Simulation summary

[LDA] cubic double perovskite Ba2YMoO6 (110) surface, 11.8-Å-thick slab: density of states within about 0.2 eV of the Fermi level = 0.490 states/eV per atom